First-principles data

In2NAs(110) slab (No. 26), 10.1 Å thick film
functional: r2SCAN+SOC
remark: doubtful: it includes the strain energy of another functional's geometry
γ_surf: 0.56 J/m²

Cd3S2Se (No. 9)
functional: BLYP+D3
remark: doubtful: it includes the strain energy of another functional's geometry
E_f: -0.83 eV per atom

SrGeF6(11-20) slab (No. 166), 10.7 Å thick film
functional: BEEF-vdW
remark: doubtful: it includes the strain energy of another functional's geometry
γ_surf: 0.22 J/m²

w-InN, indium-site silver, substitution level 1/18
functional: DFT (PBEsol)
energy of substitution: 4.25 eV